Calculated properties

crystal; space group; system; method; result; measured
chalcopyrite zinc silicon arsenide; -; -; DD-RSH-CAM; "calculated widest band gap in the vicinity of the Fermi level 1.704 eV; calculated electronic gap between occupied and empty levels 1.704 eV"; band gap 1.7 eV (chalcopyrite, 298 K)
CoCu8; I4/mmm, #139; (001) surface plane, 3.6 Å film; DFT-r2SCAN; "nearest-neighbor distance averaged over all atoms 2.468 Å; height difference between the highest and lowest nuclei in the film 1.723 Å; min. internuclear distance 2.464 Å"; -